formula & symmetry & case & method & remark & result & lab value \\
\hline
CrIr7 & Fm-3m & - & DFT (PBEsol) & - & density of states within about 0.2 eV of the Fermi energy 0.895 states/eV per atom; spin polarization around the Fermi energy 11.05 %; VRH shear modulus G 234.3 GPa; Hill Young's modulus E$_H$ 577.5 GPa; C$_{11}$ 606.0 GPa; C$_{12}$ 236.4 GPa & - \\
MgLaPd4In2 & R-3m & - & mBEEF & - & density of states within about 0.2 eV of the Fermi energy 0.430 states/eV per atom & - \\
BiSn$_2$Sr$_2$ & Cmmm, orthorhombic & - & HSE06 hybrid DFT & - & density of states within about 0.2 eV of the Fermi energy 0.263 states/eV per atom & - \\
L12 AgPt$_3$ & Pm-3m, cubic & - & r2SCAN meta-GGA & doubtful & density of states within about 0.2 eV of the Fermi energy 0.891 states/eV per atom & - \\
CaPb2 & R-3m & - & HSE06 hybrid DFT & - & density of states within about 0.2 eV of the Fermi energy 0.159 states/eV per atom; ⟨v$_F$⟩ 5.347 10⁵ m/s & - \\
BiAu$_2$AgBa$_4$ & R-3m, rhombohedral & - & r2SCAN meta-GGA & - & density of states within about 0.2 eV of the Fermi energy 0.603 states/eV per atom & - \\
CoCN$_2$ & P6$_3$/mmc, hexagonal & - & EV93 & - & density of states within about 0.2 eV of the Fermi energy 0.351 states/eV per atom & - \\
SnNiPd$_2$ & P4/mmm, tetragonal & - & DFT-LDA & - & density of states within about 0.2 eV of the Fermi energy 0.444 states/eV per atom; ⟨v$_F$⟩ 1.752 10⁵ m/s & - \\
GaNb$_4$C$_2$Sb & P-6m2, hexagonal & at a pressure of 3 GPa & TM & - & density of states within about 0.2 eV of the Fermi energy 0.353 states/eV per atom & - \\
FeRe & Pmma, orthorhombic & - & r2SCAN meta-GGA & - & density of states within about 0.2 eV of the Fermi energy 0.935 states/eV per atom; ⟨v$_F$⟩ 3.877 10⁵ m/s & - \\
Ge$_3$SSe$_3$Te$_2$ & P3m1, trigonal & -3.6% biaxial strain parallel to (0001) & DFT-LDA & - & density of states within about 0.2 eV of the Fermi energy 0.485 states/eV per atom & - \\
Pb$_3$Ni$_2$IrLa$_3$ & P-62m, hexagonal & - & BLYP & - & density of states within about 0.2 eV of the Fermi energy 0.514 states/eV per atom & - \\
Al$_2$NiSc & Cmcm, orthorhombic & +3.6% uniaxial deformation along [100], cell otherwise fixed & r2SCAN meta-GGA & - & density of states within about 0.2 eV of the Fermi energy 0.430 states/eV per atom; strain energy 12.12 meV/atom; stress along the uniaxial loading direction (positive for tension) 6.738 GPa & - \\
GaCdNi$_2$Fe$_4$ & P-4m2, tetragonal & - & r²SCAN-L & - & density of states within about 0.2 eV of the Fermi energy 0.722 states/eV per atom; spin polarization around the Fermi energy -42.95 %; max. atomic spin moment m$_s$ 2.757 μ_B & - \\
Hg2GeSiAs4 & I-42m & on the lattice of Hg2SnSiAs4 & DFT (PBEsol) & - & density of states within about 0.2 eV of the Fermi energy 0.266 states/eV per atom & - \\
PbY$_2$C & P6$_3$/mmc, hexagonal & - & rev-vdW-DF2 & - & density of states within about 0.2 eV of the Fermi energy 0.412 states/eV per atom & - \\
CuNi$_2$Pd$_4$Co & P4mm, tetragonal & - & MGGAC & - & density of states within about 0.2 eV of the Fermi energy 0.808 states/eV per atom; spin polarization around the Fermi energy -62.69 %; max. atomic spin moment m$_s$ 2.177 μ_B & - \\
Ga$_5$CoZr & P4/mmm, tetragonal & same cell size and shape as LuCoGa$_5$ & optB88-vdW & - & density of states within about 0.2 eV of the Fermi energy 0.400 states/eV per atom & - \\
PSb$_2$Te$_4$ & R-3m, rhombohedral & - & rVV10 & - & density of states within about 0.2 eV of the Fermi energy 0.602 states/eV per atom; C$_{11}$ 44.85 GPa; C$_{12}$ 53.54 GPa; C$_{13}$ 28.68 GPa; C$_{33}$ 48.08 GPa; C$_{44}$ 4.11 GPa & - \\
Ni$_2$Fe$_3$ & P4/mmm, tetragonal & uniaxial strain ε = -0.8% along [100] & r2SCAN meta-GGA & - & density of states within about 0.2 eV of the Fermi energy 0.642 states/eV per atom; spin polarization around the Fermi energy -60.24 %; max. atomic spin moment m$_s$ 2.952 μ_B; strain energy 0.591 meV/atom; stress along the uniaxial loading direction (positive for tension) -2.372 GPa & unstrained Fe0.6Ni0.4 (alloy, Fm-3m): ordered moment = 2.44 μB (polycrystal, for Fe, 298 K, disordered, neutron scattering) \\
VWMoMn & P42/mmc & -0.5% uniaxial strain along [001] & DFT (PBEsol) & - & density of states within about 0.2 eV of the Fermi energy 0.478 states/eV per atom; strain energy 0.484 meV/atom; stress along the uniaxial loading direction (positive for tension) -2.177 GPa & - \\
Pt$_3$Co & P4/nmm, tetragonal & - & DFT (PBEsol) & - & density of states within about 0.2 eV of the Fermi energy 1.428 states/eV per atom; spin polarization around the Fermi energy -14.60 %; MAE (positive for easy axis) 0.080 meV/atom; magnetocrystalline anisotropy energy per unit volume (positive values favor an easy axis) 0.920 MJ/m³; orbital magnetic moment of the most magnetic element 0.058 μ_B & Co0.25Pt0.75 (alloy, disordered fcc, Fm-3m): magnetic anisotropy constant = 0.25 MJ/m³ (perpendicular anisotropy energy, (111)-textured 200 Å-class film grown at 200 °C on Pt underlayer) \\
CsReCl6 & R-3m & - & TASK & - & density of states within about 0.2 eV of the Fermi energy 0.625 states/eV per atom; spin polarization around the Fermi energy 100 %; max. atomic spin moment m$_s$ 1.924 μ_B & - \\
Al$_3$Ag$_2$ & I4/mmm, tetragonal & - & DFT (PBEsol) & - & density of states within about 0.2 eV of the Fermi energy 0.242 states/eV per atom & - \\